Simulation summary

- Sc$_{3}$CoCu (Fmmm, #69): r2SCAN meta-GGA states at the Fermi level 0.62 per eV per atom
- HfCuZn (Immm): r2SCAN meta-GGA states at the Fermi level 0.70 per eV per atom
- YbAuIn (P-62m): r2SCAN meta-GGA states at the Fermi level 0.95 per eV per atom
- Zr$_{3}$GeC$_{2}$ (P6$_{3}$/mmc, #194): r2SCAN meta-GGA states at the Fermi level 0.26 per eV per atom